r²SCAN gives a complex of carbon at an interstitial site and a substitutional gold dopant (C_i–Au_Si) in silicon (Si) (remark: Au_Si–C_i(-1) can rearrange into a lower defect; Au_Si–C_i can rearrange into a lower defect) a binding energy of the complex (energy released on pairing) for Au_Si^{-1} + C_i^{0} → (Au_Si-C_i)^{-1} of 1.50 eV. r²SCAN gives a complex of a zirconium-for-gallium substitution and a nitrogen-for-oxygen substitution (Zr_Ga–N_O) in monoclinic gallium oxide a binding energy of the complex (energy released on pairing) for N_O^{+1} + Zr_Ga^{+1} → (N_O-Zr_Ga)^{+2} of -0.57 eV, a binding energy of the complex (energy released on pairing) for N_O^{0} + Zr_Ga^{+1} → (N_O-Zr_Ga)^{+1} of -0.36 eV and a binding energy of the complex (energy released on pairing) for N_O^{-1} + Zr_Ga^{+1} → (N_O-Zr_Ga)^{0} of 0.40 eV. HSE predicts that a complex of a carbon-for-silicon substitution and a boron-for-silicon substitution (C_Si–B_Si) in zinc blende SiGe in F-43m (chemically ordered alloy) (remark: B_Si–C_Si(-1) can rearrange into a lower defect; B_Si(-1) can rearrange into a lower defect; C_Si(0) can rearrange into a lower defect) has a binding energy of the complex (energy released on pairing) for B_Si^{-1} + C_Si^{0} → (B_Si-C_Si)^{-1} of -0.12 eV. r²SCAN predicts that F on O's site next to a vacancy of O in wurtzite ZnO in P63mc has a binding energy of the complex (energy released on pairing) for F_O^{+1} + V_O^{+2} → (F_O-V_O)^{+3} of -0.80 eV and a binding energy of the complex (energy released on pairing) for F_O^{+1} + V_O^{0} → (F_O-V_O)^{+1} of 0.05 eV. HSE gives a complex of a zirconium-for-hafnium substitution and a magnesium-for-hafnium substitution (Zr_Hf–Mg_Hf) in hafnium oxide (HfO2) in Pca2_1 a binding energy of the complex (energy released on pairing) for Mg_Hf^{-2} + Zr_Hf^{0} → (Mg_Hf-Zr_Hf)^{-2} of 0.04 eV. HSE predicts that a complex of hydrogen at an interstitial site and a germanium-for-yttrium substitution (H_i–Ge_Y) in cubic yttrium oxide in Ia-3 (remark: some electrons of Ge_Y–H_i(-4) may be the host's own; some electrons of Ge_Y(-3) may be the host's own) has a binding energy of the complex (energy released on pairing) for Fermi energy at the conduction band edge of -0.70 eV. HSE predicts that a complex of a silicon-for-boron substitution and a magnesium-for-boron substitution (Si_B–Mg_B) in boron nitride (BN) in F-43m has a binding energy of the complex (energy released on pairing) for Mg_B^{0} + Si_B^{+1} → (Mg_B-Si_B)^{+1} of 0.31 eV and a binding energy of the complex (energy released on pairing) for Mg_B^{-1} + Si_B^{+1} → (Mg_B-Si_B)^{0} of 0.78 eV. r²SCAN gives a complex of a boron-for-magnesium substitution and a boron-for-magnesium substitution (B_Mg–B_Mg) in magnesium oxide (MgO) a binding energy of the complex (energy released on pairing) for B_Mg^{+1} + B_Mg^{+1} → (B_Mg-B_Mg)^{+2} of 0.73 eV, a binding energy of the complex (energy released on pairing) for B_Mg^{0} + B_Mg^{0} → (B_Mg-B_Mg)^{0} of 4.45 eV and a binding energy of the complex (energy released on pairing) for B_Mg^{-1} + B_Mg^{0} → (B_Mg-B_Mg)^{-1} of 4.47 eV. HSE predicts that Ga on Si's site next to interstitial C in 4H-SiC in P63mc has a binding energy of the complex (energy released on pairing) for Fermi energy at the valence band edge of 1.21 eV, a binding energy of the complex (energy released on pairing) for Fermi energy at mid-gap of 0.86 eV, a binding energy of the complex (energy released on pairing) for Fermi energy at the conduction band edge of -0.58 eV and a binding energy of the complex (energy released on pairing) for neutral pair from neutral constituents of 2.20 eV. HSE predicts that a complex of a zinc-for-gallium substitution and a carbon-for-nitrogen substitution (Zn_Ga–C_N) in gallium nitride (GaN) (remark: the host may rearrange around C_N(+3)) has a binding energy of the complex (energy released on pairing) for C_N^{+3} + Zn_Ga^{0} + h⁺ → (C_N-Zn_Ga)^{+4} of 3.77 eV. r²SCAN gives a complex of fluorine at an interstitial site and an aluminum-for-zirconium substitution (F_i–Al_Zr) in monoclinic zirconia (remark: Al_Zr–F_i can rearrange into a lower defect; F_i can rearrange into a lower defect) a binding energy of the complex (energy released on pairing) for Al_Zr^{-1} + F_i^{-1} → (Al_Zr-F_i)^{-2} of 0.17 eV. HSE predicts that a complex of an yttrium-for-hafnium substitution and a magnesium-for-hafnium substitution (Y_Hf–Mg_Hf) in HZO (HfZrO4) in Pc (chemically ordered alloy) (remark: Mg_Hf–Y_Hf can rearrange into a lower defect; the host may rearrange around Mg_Hf(0)) has a binding energy of the complex (energy released on pairing) for Mg_Hf^{0} + Y_Hf^{-1} → (Mg_Hf-Y_Hf)^{-1} of 0.91 eV.